low-density non-crystalline InGaZnO4 (mass density 4.75 g/cm³), O atom (neighbours Ga at 1.79 Å (which has 4 O), Ga at 1.80 Å (3 O); 2.81 Å from the defect) at an O vacancy holding one H (charge -1; as H on metal; the missing O was bonded to 2 In, 1 Ga and 1 Zn; nearest metals Ga at 1.7 Å, Zn at 2.6 Å, In at 2.6 Å, In at 3.0 Å and Zn at 3.4 Å) by HSE06 on r2SCAN geometries (remark: such values missed their lab check; a learned potential made the glass; it may ionize in a larger cell; metals trap two of the electrons, and in HSE06 such forms are almost never as stable as charge +1; includes a lasting rearrangement of the glass) -> ¹⁷O quadrupole coupling constant (C_Q) -6.69 MHz, EFG tensor asymmetry 0.61
rock-salt LaTe (Fm-3m), r2SCAN structure by r2SCAN + spin-orbit coupling (remark: without dispersion, so weakly bound layers or chains may lie too far apart) -> ballistic conductance per unit area across the (001) plane 0.493 ×10¹⁵ S/m², ballistic conductance per unit area across the (110) plane 0.533 ×10¹⁵ S/m², ballistic conductance per unit area across the (111) plane 0.548 ×10¹⁵ S/m²
(101) face of alpha-cristobalite SiO2 carrying 4.9 hydroxyls per square nanometre as single silanols, Si atom (in a molecule with no bond to the surface; bonded to 3 O and C) of intact adsorbed SiPh(OMe)3, coverage 0.61 per nm² by r2SCAN on r2SCAN+rVV10 geometries -> ground-state Bader charge of Si 3.10 e, Bader charge on Si in the core-hole state, including the charge of the hole 2.96 e, number of electrons gained by the adsorbate on core-hole formation from Bader analysis, which overestimates the charge transfer 0.06
clean Mo(110) surface, reaction MoO2Cl2 → MoO2Cl* + Cl* at a full inhibitor layer of chlorotrimethylsilane (bound by SiMe3Cl → SiC3H9* + Cl*; 2.0 per nm²), 1.54 nm² cell, gas at 10 Pa by transition-state theory on r2SCAN+rVV10 (remark: not checked against measurements; an unconfirmed saddle; the inhibitors move aside, over an unknown barrier; the product can fall back, so it assumes a further step that takes 1 s; with estimated vibrations) -> log10 of the net turnover frequency in s⁻¹ at 250 °C, neglecting competing reactions 2.5, log10 of the net turnover frequency in s⁻¹ at 400 °C, neglecting competing reactions 2.0, log10 of the net turnover frequency in s⁻¹ at 550 °C, neglecting competing reactions 1.6
3C-silicon carbide (F-43m, No. 216), bromine on the carbon site (Br(C)), charge +3, no free-carrier scattering, 1e20 defects/cm³ by PBEsol (partly with r2SCAN force constants) + T-matrix and Boltzmann transport (remark: the same calculation in r2SCAN missed its lab check on dopants that give free carriers; the defect's scattering is probably a little low; from a small supercell, whose images affect the defect strongly) -> mean phonon-defect scattering rate at 2 THz (force-constant perturbation only) 0.13 ns⁻¹, mean phonon-defect scattering rate at 3 THz (force-constant perturbation only) 0.74 ns⁻¹, mean phonon-defect scattering rate at 4 THz (force-constant perturbation only) 3.0 ns⁻¹, mean phonon-defect scattering rate at 6 THz (force-constant perturbation only) 54 ns⁻¹, mean phonon-defect scattering rate at 8 THz (force-constant perturbation only) 150 ns⁻¹, mean phonon-defect scattering rate at 12 THz (force-constant perturbation only) 81 ns⁻¹
p(2×2) asymmetric-dimer reconstruction of clean Si(100), Cl atom (bonded to Ta; Cl-Ta 2.30 Å) of intact adsorbed TaCl5, coverage 0.85 per nm² by r2SCAN on r2SCAN+rVV10 geometries (remark: partly dissociated, with a bond stretched by over 18%; at best metastable, as a reacted form is lower) -> ground-state Bader charge of Cl -0.50 e
Ti5Si3 (P63/mcm), Si on Ti's site, site of multiplicity 6 and symmetry m2m by RPBE + dilute-defect thermodynamics (remark: not checked against measurements) -> effective formation energy at 300 °C in the stoichiometric crystal 4.04 eV, apparent defect formation energy at 300 °C, 0.2 at.% excess Si 1.69 eV, apparent defect formation energy at 300 °C, 0.2 at.% excess Ti 5.50 eV
Ru(CO)⁻ formation through loss of neutral PH3 in DEA to gaseous Ru(CO)(PH3) by ωB97M-V//ωB97X-D3(BJ) (remark: not checked against measurements; unsure, as CCSD(T) disagrees; a ground state's spin is unsure) -> thermochemical threshold Eth(0 K) 0.31 eV